Ta₂WMo₆, thin film exposing the (100) face, thickness t ≈ 12 Å (ordered-cell indices) by GGA-PBEsol -> electronic DOS in a window of about ±0.2 eV centered on the Fermi energy 0.663 states/eV per atom
FePd₂Cu, thin film exposing the (100) face, approximately 8 Å in thickness, {110}-oriented in the parent tetragonal frame, zinc in place of the outermost copper by HSE (remark: doubtful: the cells may be in different spin or electronic states, so their differences needn't come from the stated change) -> electronic DOS in a window of about ±0.2 eV centered on the Fermi energy 0.259 states/eV per atom, near-EF spin polarization -25.93 %, largest local spin magnetic moment μ_spin 3.569 μB
Ti₂MoCu (Fm3̄m) by HSEsol -> electronic DOS in a window of about ±0.2 eV centered on the Fermi energy 0.616 states/eV per atom, Fermi velocity averaged over the Fermi surface 4.511 10⁵ m/s
FeIr2Ni8 (C2/m), (100) surface, 12.3 Å film by BLYP -> electronic DOS in a window of about ±0.2 eV centered on the Fermi energy 1.259 states/eV per atom, near-EF spin polarization -36.05 %, largest local spin magnetic moment μ_spin 2.797 μB
MnPd₁₀(0 0 1) slab (C2/m), 11.8-Å-thick slab by r²SCAN -> electronic DOS in a window of about ±0.2 eV centered on the Fermi energy 1.096 states/eV per atom, near-EF spin polarization -39.44 %, largest local spin magnetic moment μ_spin 4.223 μB
L12 Ni₃Ge(3 1 1) slab, 5.3-Å-thick slab by r²SCAN -> electronic DOS in a window of about ±0.2 eV centered on the Fermi energy 0.976 states/eV per atom
MoPt₂Cu(1 1 0) slab (P4/mmm), 7.8-Å-thick slab by DFT-LDA -> electronic DOS in a window of about ±0.2 eV centered on the Fermi energy 0.940 states/eV per atom
YMnAu₄, thin film exposing the (110) face, thickness ~8 Å, Ag replacing the outermost Au atoms by r²SCAN -> electronic DOS in a window of about ±0.2 eV centered on the Fermi energy 0.494 states/eV per atom, largest local spin magnetic moment μ_spin 4.424 μB
Au₂In(1 0 0) slab (Cmc2₁), 6.6-Å-thick slab by r²SCAN (remark: doubtful: the cells may differ in a second way, such as a distortion that only some of them made, so their differences needn't come from the stated change) -> electronic DOS in a window of about ±0.2 eV centered on the Fermi energy 0.359 states/eV per atom
TaMo₂B₂(1 0 0) slab (P4/mbm), 12.1-Å-thick slab by GGA-PBEsol -> electronic DOS in a window of about ±0.2 eV centered on the Fermi energy 0.489 states/eV per atom
Hf₅AlPb₂(1 0 1) slab (I4/mcm), 7.4-Å-thick slab by GGA-PBEsol -> electronic DOS in a window of about ±0.2 eV centered on the Fermi energy 0.942 states/eV per atom
Cu₂In₂Sb(0 1 0) slab (C2/m), 11.5-Å-thick slab by GGA-PBEsol -> electronic DOS in a window of about ±0.2 eV centered on the Fermi energy 0.367 states/eV per atom